Simulation summary

P21/c Hf0.5Zr0.5O2 with 6.25% of the cations replaced by Si, lattice-matched to the polar phase's (111) plane under +3% biaxial strain, own minimum-energy orientation, cation disorder from a single Hf15Zr15Si2O64 SQS by r²SCAN+rVV10 → mean Born charge of silicon 4.24 e, mean Born charge of hafnium 5.16 e, mean Born charge of zirconium 5.26 e, mean Born charge of oxygen -2.57 e
Si-doped polar orthorhombic (Pca2_1) Hf0.5Zr0.5O2 with Si on 3.12% of the cation sites and uncompensated vacancies on 3.12% of the O sites, cell and ions relaxed to zero stress, single Zr16Hf15SiO62 SQS cell by r²SCAN+rVV10 → mean Born charge of silicon 1.42 e, mean Born charge of hafnium 5.28 e, mean Born charge of zirconium 5.34 e, mean Born charge of oxygen -2.68 e